Computed values

At the WC level, the neutral cadmium vacancy (VCd) in Zn2HgCdTe4 (No. 38) (32-atom cell, from the pure elements) (remark: doubtful: it includes the strain energy of another functional's geometry) shows a formation energy of 2.5 eV.
According to PBEsol, the neutral calcium vacancy (VCa) in TaCa2Na3O6 (No. 70) (24-atom cell, from the pure elements) has a formation energy of 9.1 eV.